Calculated properties

| formula | symmetry | system | theory | remark | result |
|---|---|---|---|---|---|
| Ru2WNbTa2 | Cmmm | at 5 GPa | hybrid DFT (HSE06) | without LO-TO splitting | highest-frequency Γ mode without LO–TO splitting 252 cm⁻¹ |
| K2H2Te | C2/c | - | r2SCAN+SOC | - | computed band gap 3.6 eV |
| Cl3F | Cmc21 | at 6 GPa | DSH | - | computed min. direct gap 5.546 eV |
| VTeSe | P2/m | - | DFT (LDA) | - | computed band gap 0.0 eV |